Computed values

Hf2Fe7 (C2/m), +3.38% shear deformation between [100] and [010] by PET-OMat-S (machine-learned potential) -> E(ε) − E(0) 2.513 meV per atom, shear stress 1.815 GPa
BaCaNH (P63mc), +2.4% uniaxial strain along [0001], other dimensions held by TM (remark: doubtful) -> harmonic average of the effective mass of holes over crystal directions 1.770 m_e
Ag2SiO3 (P212121), +1.6% uniaxial strain along [010] by DFT (PBEsol) -> harmonic average of the effective mass of holes over crystal directions 1.684 m_e, E(ε) − E(0) 0.286 meV per atom, σ (uniaxial, tension positive) 0.579 GPa
Si (C2/m), +2.4% (010) biaxial strain by DFT (r2SCAN) (remark: without LO-TO splitting) -> highest phonon wavenumber at q = 0 (without LO–TO splitting) 516 cm^-1; vs experimental value: unstrained Si (diamond, Fd-3m): highest zone-centre phonon = 520.2 cm⁻¹ (single crystal, 298 K, Raman scattering)
Al5PBi2Sb2 (I-4m2) by MACE-MPA-0 (machine-learned potential) -> incompressibility 56 GPa
Fe2Co4AlGa (P4/nmm) by SevenNet-l3i5 (machine-learned potential) -> cell volume per atom 12 A^3/atom
BaCd2 (P6/mmm) by PET-OMAD-S (machine-learned potential) -> cell volume per atom 31 A^3/atom
ZrNb3Pt8 (Immm) by SevenNet-l3i5 (machine-learned potential) -> incompressibility 217 GPa
CH4N2Se (P4/nmm), at 0.5 GPa by G0W0+BSE -> binding energy Eb of the lowest-energy direct exciton 1.794 eV, RI at 589 nm (incl. excitons) 1.786
Sc2IrCo (I4_1/amd) by DFT (PBEsol) -> mass per unit volume 9.145 g/cm³, mean nearest-neighbor separation 2.704 angstrom, length of lattice vector a 6.271 angstrom, c 12.60 angstrom
In2GaAlO6 (Cm), +0.5% (010) biaxial strain by DFT (PBEsol) -> cell volume per atom 12 A^3/atom
Pt3Se4Te2 (Cm) by rMS-RPBEl -> mean density of states in a window of roughly ±0.2 eV centred on EF 0.302 states/eV per atom
Ti2CrRu (Fm-3m) by SevenNet-l3i5 (machine-learned potential) -> incompressibility 190 GPa
SnPtTe4 (Imma) by PET-OMat-S (machine-learned potential) (remark: without LO-TO splitting) -> highest phonon wavenumber at q = 0 (without LO–TO splitting) 169 cm^-1
Cs3ScF6 (Fm-3m), using the Cs3TbF6 cell parameters by mTASK (remark: doubtful) -> harmonic average of the effective mass of holes over crystal directions 5.202 m_e
PdPt3Se8 (R-3), +0.8% biaxial strain in the (0001) plane by hybrid DFT (HSE06) -> mean density of states in a window of roughly ±0.4 eV centred on EF 0.433 states/eV per atom, E(ε) − E(0) 1.133 meV per atom, mean biaxial stress (tension positive) 1.224 GPa